{"compound": "SiO2 on Si(110)", "system": "Si atom (bonded to 3 O at 1.61 to 1.64 Å and 1 Si at 2.31 Å; 1.5 Å from the defect's centre; 2.1 Å into the amorphous SiO2 from the interface) at an O vacancy (charge 0; 2.5 Å into the amorphous SiO2 from the interface) in a stack", "method": "PBEsol ΔSCF on HSE06 geometries", "remark": "atoms' shifts narrowly missed their lab check; one small model of the interface; the frozen core made Si's shifts 12% too large in test molecules", "Si 2p core-level shift relative to the same atom in the defect-free structure [eV]": -0.74, "initial-state term of ΔEB(Si 2p) relative to the same atom in the defect-free model [eV]": -0.35, "final-state (screening) contribution to the Si 2p binding energy shift relative to the same atom in the defect-free structure [eV]": -0.39}